Computed values

DFT (r2SCAN) gives tetragonal V2Fe4Ni5Pt in I4mm, No. 107 (remark: doubtful: it includes the strain energy of another functional's geometry) an enthalpy of mixing ΔH_mix from the P4/mmm end members VFe2Pt3 and VFe2Ni3 of -8.820 meV atom⁻¹.